Computed values

[PBE0-D3(BJ)] gas-phase reaction ZrEt4 → ZrEt3 + Et (remark: not checked against measurements): bond dissociation enthalpy, ΔH_298 = 277.3 kJ/mol, ΔS of reaction at T = 298 K and p = 1 bar = 184 J/(mol K)
[B3LYP-D4/C-PCM] second intermediate in the aqueous cleavage of the Si-Si bond of SiH2(OH)-Si(SiH3)3 (a cluster model of silicon) by OH⁻, 3 further explicit waters, etchant at 1 mol/L, associative path; at this point: with the bond broken and a new group on the center: Si–Si_LG distance (LG: leaving group) = 4.160 angstrom
[r²SCAN-D4/SMD//B3LYP-D4] the aqueous cleavage of the Si-Si bond of Si(SiH3)(OH)F-SiH3 (a cluster model of silicon) by OH⁻, 3 further explicit waters, etchant at 1 mol/L, associative path (remark: this method missed its lab check): ΔG(separated reactants → reactant complex) at 25 °C = -30.1 kJ/mol, Gibbs free energy of the first transition state (Si-O bond formation and 2 H transfers) relative to the separated reactants at 25 °C = 8.7 kJ/mol, ΔG(INT1, adduct) at 25 °C relative to separated reactants = -22.0 kJ/mol, free energy of the second transition state (Si–Si bond breaking) with respect to the isolated reactants at 25 °C = -7.1 kJ/mol, Gibbs free energy of the second intermediate (bond cleaved, new group on the central atom) relative to the separated reactants at 25 °C = -28.5 kJ/mol, free energy of the H-transfer transition state TS3 relative to the isolated reactants at 25 °C = -35.8 kJ/mol
[LAK on r²SCAN geometries] a-InGaZnO4 at a low density of 5.24 g/cm³, Ga atom (bonded to 4 O; 3.12 Å from the defect) at an O vacancy (charge +2; the missing O was bonded to 2 In and 1 Zn; nearest metals In at 2.0 Å, In at 2.1 Å, Zn at 2.3 Å, Ga at 3.1 Å and Zn at 3.2 Å) (remark: such values missed their lab check; a learned potential made the glass; includes a lasting rearrangement of the glass): C_Q(⁷¹Ga) = 27.4 MHz